First-principles data

At the DD-PBE0 on HSE06 geometries level, a complex of substitutional B and the Fe interstitial in c-elemental silicon (charge +1, spin 2, about Cs symmetry, nucleus: Si with 4 Si at 2.37 to 2.45 Å and 1 Fe at 2.49 Å, 2.49 Å from the atom with the most spin) (remark: the isotropic part lacks core polarization) shows an isotropic ²⁹Si hyperfine coupling a of -3.97 MHz and an axial ²⁹Si hyperfine coupling b (A∥ = a + 2b) of -1.22 MHz. At the PBEsol on HSE06 geometries level, the Fe interstitial in 4H-carborundum (4H polytype, charge 0, spin 1, about C3v symmetry, nucleus: Si with 4 C at 1.81 to 1.89 Å, 3.86 Å from the atom with the most spin, mean of 3 alike) (remark: the isotropic part lacks core polarization) shows an isotropic ²⁹Si hyperfine coupling a of -10.9 MHz and an axial ²⁹Si hyperfine coupling b (A∥ = a + 2b) of -1.33 MHz. According to DD-PBE0 on HSE06 geometries, Sb at the N position in β-trisilicon tetranitride (charge -3, spin 1/2, on the N site with 3 Si at a mean 1.74 Å, about C1 symmetry, nucleus: Si with 3 N at 1.82 to 1.84 Å and 1 Si at 2.40 Å, 3.04 Å from the atom with the most spin) (remark: this charge is never the stable one; the isotropic part lacks core polarization) has an isotropic ²⁹Si hyperfine coupling a of -34.6 MHz and an axial ²⁹Si hyperfine coupling b (A∥ = a + 2b) of -10.2 MHz. According to HSE06, a complex of C at the O position and N at the O position in quartz (silicon(IV) oxide) [P3221, trigonal] (charge 0, spin 1/2, about C1 symmetry, nucleus: Si with 3 O at 1.62 to 1.64 Å and 1 C at 1.86 Å, 1.86 Å from the atom with the most spin) (remark: the isotropic part lacks core polarization) has an isotropic ²⁹Si hyperfine coupling a of 45.2 MHz and an axial ²⁹Si hyperfine coupling b (A∥ = a + 2b) of -1.70 MHz.